{"formula": "rock-salt MgO with 1 Li on Mg sites and 1 F on O sites in a 16-formula-unit supercell", "case": "minimum-energy configuration among those sampled, fully optimized, I4mm symmetry, a ≤ b ≤ c in pseudocubic notation", "xc": "DFT (LDA)", "remark": "not checked against measurements; includes local shifts around the defects", "mean polar displacement Δ_Mg along a [Å]": 0.006, "polar displacement parallel to b averaged over magnesium sites [Å]": 0.000, "mean Mg polar displacement ⟨u_c⟩ [Å]": 0.000, "formal-charge ionic polarization [μC/cm2]": 0.5}
{"formula": "(001)-oriented rock-salt MgO/BeO superlattice", "case": "2 and 1 cation planes in turn, stress-free, space group Cm, pseudocubic axes a ≤ b", "xc": "DFT (PBEsol)", "remark": "not checked against measurements; the rock-salt cell is probably only metastable; functionals give different forms of the rock-salt cell; functionals disagree on how polar it is", "mean polar displacement Δ_Mg along a [Å]": 0.096, "polar displacement parallel to b averaged over magnesium sites [Å]": 0.096, "mean Mg polar displacement ⟨u_c⟩ [Å]": 0.253, "formal-charge ionic polarization [μC/cm2]": 82.0}